We ran DFT-r2SCAN on the (100) YTaN2O surface (Pnma) (8.5 Å film) and found that its surface energy is 1.78 J/m².

We ran DFT (LDA) on a 2D sheet of tetragonal antiperovskite Li2HOCl (1 layer) (remark: doubtful) and found that its electron affinity is 5.18 eV.

We ran evGW@r²SCAN on substitutional Sb on the Se site (Sb_Se) (next to 1 Si and 1 Sn) in ordered Sn0.25Ge0.5Si0.25Se2 (P2) (1 in 16) and found that its calculated widest gap near the Fermi level is 1.467 eV and its calculated gap between filled and empty levels is 1.467 eV.

We ran PBEsol+DMFT on substitutional Fe on the Co site (Fe_Co) (site 1 of 2) in LiCoSO4F (P-1) (1 in 4) and found that its largest lasting moment of a d shell in the paramagnet is 3.879 μB and its largest instantaneous moment of a d shell is 3.894 μB.

We ran DFT-PBEsol on intermetallic Ti3V2Al (Cmmm) and found that its volume is 15.0 Å³ per atom.

When the (100) surface of SrCo2Ga2 (I4/mmm) (4.1 Å film) is calculated with DFT-PBEsol, the density of states within about 0.2 eV of the Fermi level is 1.020 states/eV per atom and the largest spin moment on one atom is 1.075 μB.

We ran optPBE-vdW on the (110) m-zirconia surface (7.3 Å film) and found that its electron affinity is 2.49 eV. In the lab, ZrO2 (phase not stated) shows an electron affinity of 2.5 eV.

We ran DFT-r2SCAN on Mn3Ir2Se8 (C2/m) (remark: not the ground state) and found that its mean distance from Ir to its 6 nearest neighbours is 2.504 Å.

We ran TASK on neutral interstitial Ca (Ca_i) in calcium iodide (R-3m) (36-atom cell) (remark: doubtful: the moment doesn't fit the electron count, so bands are partly filled on this k-mesh) and found that its net spin moment of the cell is 0.999 μB and its largest spin moment on one atom is 0.114 μB.

We ran PET-OMat-S (machine-learned potential) on intermetallic Ir6NiGa5 (Immm) and found that its volume is 14.0 Å³ per atom.

We ran DFT-r2SCAN on a (001) slab of tantalum niobium nitride (TaNbN) (P2_1/m) (10.8 Å film) and found that its mean distance to the nearest neighbour is 2.129 Å, its distance between the film's outermost nuclei is 9.372 Å and its shortest distance between two atoms is 2.072 Å.

When the (010) alumina surface (P2_1/c) (6.0 Å film) is calculated with HSE12s (remark: doubtful: it includes the strain energy of another functional's geometry), the surface energy is 1.09 J/m². When Al2O3 (phase not stated) is measured, the mean surface energy is 0.905 J/m² (face).

We ran DFT-r2SCAN on a neutral Ga-on-Bi antisite defect (Ga_Bi) in Ga2BiSbO8 (Cmmm) (48-atom cell) and found that its mean outward shift of the defect site's first shell of neighbours is -0.104 Å and its largest shift of a host atom is 0.123 Å.

When substitutional Cl on the Se site (Cl_Se) in Bi3SeS3 (P2_1/m) (1 in 4) is calculated with DFT-HSE06 (remark: doubtful), the density of states within about 0.4 eV of the Fermi level is 0.183 states/eV per atom.

We ran r²SCAN+rVV10 on substitutional Ba on the Rb site (Ba_Rb) (site 3 of 3) in ordered Rb1.5K0.5ZnGe (Pm) (1 in 12) and found that its calculated widest gap near the Fermi level is 0.526 eV and its calculated gap between filled and empty levels is 0.000 eV.

When Sc4MnCrCo6 (C2/m) is calculated with DFT-PBEsol, the net magnetic moment is 0.66 μB per atom.

When Pd3B (Pnma) is calculated with DFT-HSE06, the density of states within about 0.4 eV of the Fermi level is 0.285 states/eV per atom.

When ScAlAs2S8 (P-4) is calculated with PET-OMat-S (machine-learned potential) (remark: doubtful: the cell and its end members may not have kept one structure), the energy of mixing from ScAsS4 and AlAsS4 in the I-4 structure is 7.940 meV/atom.

We ran DFT (LDA) on Hg substituting for Cd in Mg3CdO4 (Pmn21) (1 in 4) (remark: doubtful: it includes the strain energy of another functional's geometry) and found that its substitution energy is 1.46 eV.

We ran DFT-r2SCAN on strontium nickel silicide (SrNiSi) (P2_13) and found that its lattice constant a is 6.287 Å, its density is 4.661 g/cm³, its mean distance to the nearest neighbour is 2.475 Å and its shortest distance between two atoms is 2.255 Å.

We ran SevenNet-l3i5 (machine-learned potential) on rubidium potassium niobium oxide (RbK2NbO4) (I-42m) and found that its lowest optical phonon at the zone centre (negative if imaginary) is 63.85 cm⁻¹.

When substitutional Se on the P site (Se_P) (site 1 of 3) in ordered In0.6Ga0.4P (C2) (1 in 15) is calculated with DFT-HSE06, the calculated widest gap near the Fermi level is 1.574 eV and the calculated gap between filled and empty levels is 0.000 eV.

We ran MACE-MPA-0 (machine-learned potential) on intermetallic Fe5Pt3Pd2 (P4/mmm) and found that its formation energy is -0.16 eV per atom.

We ran DFT-PBEsol on rubidium cadmium fluoride (Rb2CdF4) (I4/mmm) and found that its formation energy is -2.51 eV per atom.